Simulation summary

* Pa-3 PtAs2(110) on I-42d CuInSe2(110): r2SCAN+rVV10 with HSE06 band edges valence-band offset (film minus the substrate) 0.21 eV
* orthorhombic Mn$_{2}$YCP in Cmcm, #63: r2SCAN + spin-orbit coupling m<sub>orb</sub>(Mn) for M ∥ a 0.006 μB, m<sub>orb</sub>(Mn) for M ∥ b 0.015 μB
* V<sub>3</sub>OF<sub>11</sub> in P1, no. 1: r2SCAN+U+rVV10 energy above hull (E<sub>hull</sub>) 13 meV/atom
* Ruddlesden-Popper Ba2ZrO4 in I4/mmm, Cl on O's site, site 4e at 0 0 0.16, in the growth that favours it most: r2SCAN with HSE06 band edges (remark: further charges may be stable) defect formation energy at mid-gap -0.25 eV
* Mn<sub>4</sub>AlGeC<sub>2</sub> in P-6m2, no. 187: r2SCAN + spin-orbit coupling MAE density 0.24 MJ/m³, magnetic anisotropy ΔE 0.034 meV per magnetic atom
* LiPuOTe in P4/nmm, no. 129: DFT (r2SCAN) energy above hull (E<sub>hull</sub>) 31 meV/atom
* uranyl dichloride in Pnma, no. 62, evaluated at temperature T = 300 K: DFT (r2SCAN) frequency at 50% cumulative lattice thermal conductivity for 100 nm grains 51 cm⁻¹, frequency at 90% cumulative lattice thermal conductivity for 100 nm grains 252 cm⁻¹
* La<sub>2</sub>NiRh<sub>4</sub>P<sub>3</sub> in P-4m2, no. 115: r2SCAN + spin-orbit coupling MAE density -0.081 MJ/m³, magnetic anisotropy ΔE -0.086 meV per magnetic atom
* Zn<sub>2</sub>SnO<sub>4</sub>(001) [spinel (100)] on Bi<sub>2</sub>O<sub>2</sub>Se(101): r2SCAN+rVV10 with HSE06 band edges conduction-band offset (film minus the substrate) 0.75 eV
* Tl<sub>2</sub>NiI<sub>2</sub>Cl<sub>2</sub> in Fmmm, no. 69: r2SCAN+U+rVV10 electron band mass 47.00 m_e
* GeIrSe in P2<sub>1</sub>, no. 4, Se monovacancy (VSe), site at 0.15 0.75 0.62, multiplicity 2, Wyckoff letter a: DD-RSH-CAM acceptor level (0/1-) above E<sub>v</sub> 0.68 eV, acceptor level (0/1-) below E<sub>c</sub> 0.46 eV
* HgPdS<sub>2</sub> in C2/c, no. 15: r2SCAN+rVV10 principal component of the electric field gradient at the mercury site -66.0 ×10²¹ V/m², Hg quadrupolar asymmetry parameter η<sub>Q</sub> 0.07, magnitude of e²qQ/h at the Hg site 617 MHz, maximum mercury nuclear quadrupole resonance (NQR) frequency 309 MHz